Simulation summary

wolframite-type magnesium tungsten oxide (P2/c, monoclinic) by r2SCAN+rVV10 => magnetic moment per atom 0.00 μ_B/atom
rucklidgeite (PbBi2Te4) by r2SCAN+rVV10 => lattice contribution to the thermal conductivity along a at room temperature (Boltzmann transport, r2SCAN functional) 1.55 W/m·K, κ_L along b at room temperature (r2SCAN, phonon BTE) 1.55 W/m·K, c-axis lattice thermal conductivity at room temperature from the Boltzmann transport equation with r2SCAN 0.75 W/m·K, MFP below which phonons contribute 50% of κ_lat at room temperature (r²SCAN, BTE) 20.5 nm, average LTC at room temperature excluding isotope scattering, from r2SCAN Boltzmann transport calculations 1.29 W/m·K, relative weight of four-phonon processes in the scattering of heat-conducting phonons at room temperature (r2SCAN Boltzmann transport) 10.0 %
BaTh2S5 (P2_1/c, monoclinic), (1 1 0) surface plane by r2SCAN+rVV10 => specific surface energy 0.79 J/m2
MnAs2O6 (P-31m, trigonal) by r2SCAN+U => crystallographic density D_x 5.29 g/cm³, signed distance to the hull of all other phases (positive above) -57 meV per atom
Sb3Te2 (R-3m, rhombohedral) by r2SCAN+rVV10 => volume 31.2 Å³/atom
C14 MgIr2, (10-12) surface plane by GGA-PBEsol => specific surface energy 2.03 J/m2
Zr3SnO8 (P1, triclinic) by r²SCAN => optical dielectric constant calculated with r2SCAN 4.70
HgZnTe2 (P-4m2, tetragonal) by Boltzmann equation in r2SCAN+rVV10 => relative coherence contribution to the lattice thermal conductivity at room temperature (BTE, r2SCAN) 4.73 %, anisotropy factor κ_lat(max)/κ_lat(min) at room temperature from the BTE with the r2SCAN meta-GGA 1.60, lattice thermal conductivity along the least conductive direction at room temperature (BTE, r2SCAN) 1.05 W/m·K, mean phonon Γ/ω at room temperature (r2SCAN BTE) 4.04 %, mean κ_lat at room temperature obtained by solving the phonon Boltzmann equation with r2SCAN force constants 1.47 W/m·K
Cu3Sc3Te8 (R-3m, rhombohedral) by r²SCAN => G 13 GPa, Young modulus 36 GPa
Hf2Ni (I4/mcm) by r²SCAN => crystallographic density D_x 12.98 g/cm³, signed distance to the hull of all other phases (positive above) 13 meV per atom, crystal binding energy relative to isolated atoms 6.11 eV/atom, D(E_F) 0.65 per eV per atom
MgBeTe2 (I-42d) by HSE => computed E_g^dir 2.90 eV, computed SOC-corrected band gap 2.62 eV
Hf3Zr (P63/mmc) by r²SCAN => G 56 GPa, Young modulus 143 GPa